First-principles data

At the r2SCAN level, PdPtAgSn (F-43m) shows a number of 4d electrons per palladium atom in filled states of 9.4, a Pd 4d-band center vs. EF (occupied states) of -3.00 eV, a number of 5d electrons per platinum atom in filled states of 9.2, a Pt 5d-band center vs. EF (occupied states) of -3.27 eV, a number of 4d electrons per silver atom in filled states of 9.8 and an Ag 4d-band center vs. EF (occupied states) of -4.89 eV.
At the r2SCAN+rVV10 level, LiNpZrSe4 (Imma) shows a number of 6d electrons per neptunium atom in filled states of 2.0, a number of 5f electrons per neptunium atom in filled states of 4.2, a Np 5f-band center vs. EF (occupied states) of -0.74 eV, a number of 4d electrons per zirconium atom in filled states of 2.6, a number of 4p electrons per selenium atom in filled states of 4.6 and a Se 4p-band center vs. EF (occupied states) of -3.19 eV.